Ta (Im-3m), Br trapped at a vacancy by RPBE on rescaled r²SCAN geometries (remark: not checked against measurements) -> base-10 logarithm of the number of vacancies per host atom needed to bind half of the bromine atoms at 100 °C -65.9, base-10 logarithm of the number of vacancies per host atom needed to bind half of the bromine atoms at 400 °C -37.3, base-10 logarithm of the number of vacancies per host atom needed to bind half of the bromine atoms at 800 °C -24.1
Ni2Al3 (P-3m1), Br trapped at a vacancy of Al, the lowest of the inequivalent Al sites by r²SCAN (remark: not checked against measurements; the lowest interstitial has a host atom off its site, which may take a high barrier to reach; includes the vacancy's move to another kind of site) -> base-10 logarithm of the number of vacancies per host atom needed to bind half of the bromine atoms at 100 °C -45.8, base-10 logarithm of the number of vacancies per host atom needed to bind half of the bromine atoms at 400 °C -25.6, base-10 logarithm of the number of vacancies per host atom needed to bind half of the bromine atoms at 800 °C -16.2